| crystal | symmetry | case | method | calculated smallest valence-to-conduction band gap at the same k-point [eV] |
|---|---|---|---|---|
| WMo4S5Se5 | Cm | sheet, 2 layers | HSE06+D3(BJ) | 1.843 |